PBEsol on HSE06 geometries predicts that the S_O defect in beta-Ga2O3 in C2/m (charge +3, spin 1/2, on the O site with 3 Ga at a mean 1.91 Å, about C1 symmetry, nucleus: O with 1 S at 1.58 Å and 1 Ga at 2.02 Å, 1.58 Å from the atom with the most spin) (remark: this charge is never the stable one) has a ¹⁷O isotropic hyperfine coupling constant of -8.66 MHz, an electron–nuclear dipolar coupling constant T for ¹⁷O (A∥ = A_iso + 2T) of -27.6 MHz, an oxygen-17 quadrupole coupling constant (QCC) of -8.59 MHz and a site spin magnetisation (Voronoi-cell integration) of 0.162 electrons.
PBEsol on HSE06 geometries gives Ca on Hf's site next to Nb on Hf's site in monoclinic HfO2 in P21/c (charge -2, spin 1/2, about C1 symmetry, nucleus: O with 3 Hf at 2.08 to 2.28 Å and 1 Nb at 2.27 Å, 2.27 Å from the atom with the most spin) a ¹⁷O isotropic hyperfine coupling constant of 0.36 MHz, an electron–nuclear dipolar coupling constant T for ¹⁷O (A∥ = A_iso + 2T) of -3.32 MHz and a site spin magnetisation (Voronoi-cell integration) of 0.034 electrons.
DD-PBE0 on HSE06 geometries predicts that the Ti_Zr–C_O complex in monoclinic ZrO2 (charge +1, spin 1/2, on the O site with 3 Zr at a mean 2.09 Å, about C1 symmetry, nucleus: O with 3 Zr at 2.04 to 2.15 Å, 2.85 Å from the atom with the most spin) (remark: this charge is never the stable one) has a ¹⁷O isotropic hyperfine coupling constant of -13.8 MHz, an electron–nuclear dipolar coupling constant T for ¹⁷O (A∥ = A_iso + 2T) of -4.38 MHz, an oxygen-17 quadrupole coupling constant (QCC) of 0.67 MHz and a site spin magnetisation (Voronoi-cell integration) of 0.033 electrons.
DD-PBE0 on HSE06 geometries predicts that Au on Al's site in alpha-Al2O3 in R-3c (charge +1, spin 1/2, about C1 symmetry, nucleus: O with 3 Al at 1.86 to 2.00 Å and 1 Au at 1.97 Å, 1.97 Å from the atom with the most spin) has a ¹⁷O isotropic hyperfine coupling constant of -10.5 MHz, an electron–nuclear dipolar coupling constant T for ¹⁷O (A∥ = A_iso + 2T) of -4.85 MHz, an oxygen-17 quadrupole coupling constant (QCC) of -7.80 MHz and a site spin magnetisation (Voronoi-cell integration) of 0.022 electrons.
HSE06 predicts that the W_Hf–Al_Zr complex in ordered Hf0.5Zr0.5O2 in Pc (polar orthorhombic phase, Hf and Zr in alternate (001) planes, charge -1, spin 1, about C1 symmetry, nucleus: O with 1 W at 2.05 Å, 1 Al at 2.08 Å, 1 Zr at 2.11 Å and 1 Hf at 2.24 Å, 2.05 Å from the atom with the most spin) has a ¹⁷O isotropic hyperfine coupling constant of 1.11 MHz, an electron–nuclear dipolar coupling constant T for ¹⁷O (A∥ = A_iso + 2T) of 2.58 MHz, an oxygen-17 quadrupole coupling constant (QCC) of -2.45 MHz, an EFG asymmetry (Vxx − Vyy)/Vzz of 0.34, a site spin magnetisation (Voronoi-cell integration) of 0.058 electrons and a p-projected spin magnetization within the atom's PAW sphere of 0.012 electrons.
HSE06 predicts that the H_i–Y_Zr complex in zircon-type ZrSiO4 (charge -1, spin 1/2, about C1 symmetry, nucleus: O with 1 Si at 1.61 Å and 2 Zr at 2.20 to 2.22 Å, 2.22 Å from the atom with the most spin) (remark: this charge is never the stable one) has a ¹⁷O isotropic hyperfine coupling constant of 6.10 MHz, an electron–nuclear dipolar coupling constant T for ¹⁷O (A∥ = A_iso + 2T) of -1.69 MHz, an oxygen-17 quadrupole coupling constant (QCC) of -2.70 MHz, an EFG asymmetry (Vxx − Vyy)/Vzz of 0.87, a site spin magnetisation (Voronoi-cell integration) of 0.035 electrons and a spin-up minus spin-down s occupation in the atom's PAW sphere of -0.001 electrons.
r2SCAN on HSE06 geometries gives the S_O–C_Si complex in α-quartz SiO2 in P3221 (charge -1, spin 1/2, about C1 symmetry, nucleus: O with 1 C at 1.36 Å and 1 Si at 1.62 Å, 1.36 Å from the atom with the most spin) (remark: a lower, rearranged state exists; in a test radical the isotropic part was over 25% off the all-electron value) a ¹⁷O isotropic hyperfine coupling constant of -19.6 MHz and an electron–nuclear dipolar coupling constant T for ¹⁷O (A∥ = A_iso + 2T) of -18.6 MHz.
DD-PBE0 on HSE06 geometries gives the V_Ge–As_Ge complex in rutile GeO2 in P42/mnm (charge -2, spin 1/2, about C1 symmetry, nucleus: O with 3 Ge at 1.87 to 1.91 Å, 2.67 Å from the atom with the most spin) a ¹⁷O isotropic hyperfine coupling constant of -3.40 MHz, an electron–nuclear dipolar coupling constant T for ¹⁷O (A∥ = A_iso + 2T) of -3.33 MHz, an oxygen-17 quadrupole coupling constant (QCC) of 7.64 MHz and a site spin magnetisation (Voronoi-cell integration) of 0.016 electrons.
r2SCAN on HSE06 geometries gives the Pd_Ti defect in rutile TiO2 (charge -2, spin 1, about D2h symmetry, nucleus: O with 3 Ti at 1.95 to 1.96 Å, 4.55 Å from the atom with the most spin, mean of 2 alike) (remark: in a test radical the isotropic part was over 25% off the all-electron value) a ¹⁷O isotropic hyperfine coupling constant of -1.08 MHz and an electron–nuclear dipolar coupling constant T for ¹⁷O (A∥ = A_iso + 2T) of -0.49 MHz.
HSE06 gives the Ti_Hf–Al_Si complex in zircon-type HfSiO4 (charge +2, spin 3/2, about C1 symmetry, nucleus: O with 1 Al at 1.79 Å and 1 Ti at 1.97 Å, 2.81 Å from the atom with the most spin) a ¹⁷O isotropic hyperfine coupling constant of -24.9 MHz, an electron–nuclear dipolar coupling constant T for ¹⁷O (A∥ = A_iso + 2T) of -32.6 MHz, an oxygen-17 quadrupole coupling constant (QCC) of -9.84 MHz, an EFG asymmetry (Vxx − Vyy)/Vzz of 0.50, a site spin magnetisation (Voronoi-cell integration) of 0.700 electrons and a spin-up minus spin-down s occupation in the atom's PAW sphere of 0.014 electrons.
r2SCAN on HSE06 geometries gives the Sc_Mg–Li_Mg complex in rock-salt MgO (charge +1, spin 1/2, about Cs symmetry, nucleus: O with 5 Mg at 2.14 to 2.21 Å and 1 Li at 2.32 Å, with the most spin) (remark: HSE06, which gave the structure, may spread the hole too far; in a test radical the isotropic part was over 25% off the all-electron value) a ¹⁷O isotropic hyperfine coupling constant of -49.1 MHz and an electron–nuclear dipolar coupling constant T for ¹⁷O (A∥ = A_iso + 2T) of -63.8 MHz.